First-principles data

Crystal, Symmetry, System, Theory, Remark, Defect formation enthalpy ΔH_f [eV]
TaNb3Se8, #156, "neutral selenium self-interstitial (Se_i), supercell size: 36 atoms, reference: pure elements", MACE-MPA-0 (machine-learned potential), doubtful: it includes the strain energy of another functional's geometry, 2.50